{"formula": "antipolar Pbca ZrO2 (210) slab in vacuum (3 cation layers)", "case": "indexed on a 10.1 × 5.3 × 5.1 Å cell, bare", "xc": "r2SCAN+rVV10", "remark": "not checked against measurements; it may have no barrier to the lower form; only metastable", "average metal–oxygen bond distance for O bonded to 2 cations on the side with the lower vacuum level [angstrom]": 2.01, "average net charge from Bader partitioning for oxygen bonded to 2 cations at the surface with the lower vacuum energy level [e]": -1.25, "average metal–oxygen bond distance for O bonded to 3 cations on the side with the lower vacuum level [angstrom]": 2.12, "average net charge from Bader partitioning for oxygen bonded to 3 cations at the surface with the lower vacuum energy level [e]": -1.32}
{"formula": "m-HfO2 (011) slab in vacuum (P21/c, 8 cation layers)", "case": "at +3% biaxial strain, bare", "xc": "r2SCAN+rVV10", "remark": "not checked against measurements", "average surface M–O_2c bond length [angstrom]": 1.97, "average Bader charge of 2-fold coordinated surface O [e]": -1.22, "average surface M–O_3c bond length [angstrom]": 2.13, "average Bader charge of 3-fold coordinated surface O [e]": -1.33}
{"formula": "a free-standing (101) film of 4 cation layers cut from polar orthorhombic (Pca21) Hf0.5Zr0.5O2", "case": "polar axis c, Hf and Zr in alternate planes, bare", "xc": "r2SCAN+rVV10", "remark": "not checked against measurements", "mean M–(μ_2-O) bond distance on the face with negative bound charge [angstrom]": 1.99, "mean QTAIM charge of O coordinated by 2 cations at the negative-polarization surface [e]": -1.25, "mean M–(μ_3-O) bond distance on the face with negative bound charge [angstrom]": 2.12, "mean QTAIM charge of O coordinated by 3 cations at the negative-polarization surface [e]": -1.30}